transition-state theory on rev-vdW-DF2//r2SCAN+rVV10 predicts that MoCl5 adsorbed on a full inhibitor layer of pentanenitrile (bound by BuCN → C5H8N* + ½ H2; 2.8 per nm²), less one molecule per cell, on clean (100) surface of TiN (lateral cell area: 1.78 nm²) (remark: not checked against measurements; its electronic state is in doubt; with estimated vibrations) has an activation energy of non-dissociative desorption at 400 °C (Arrhenius) of 4.73 eV, a log10(k_des/s⁻¹) for molecular desorption at 250 °C of -26.3, a log10(k_des/s⁻¹) for molecular desorption at 400 °C of -16.1 and a log10(k_des/s⁻¹) for molecular desorption at 550 °C of -9.7.
transition-state theory on r2SCAN+rVV10 gives triisobutylaluminium adsorbed on a full inhibitor layer of butanethiol (bound by BuSH → C4H9S* + ½ H2; 5.7 per nm²), less one molecule per cell, on clean (0001) facet of Ru (lateral cell area: 1.57 nm²) (remark: not checked against measurements; with estimated vibrations) an activation energy of non-dissociative desorption at 250 °C (Arrhenius) of 0.68 eV, a log10(ν_des / s⁻¹) for desorption of the intact molecule at 250 °C of 19.4, a log10(k_des/s⁻¹) for molecular desorption at 150 °C of 11.4 and a log10(k_des/s⁻¹) for molecular desorption at 250 °C of 12.9.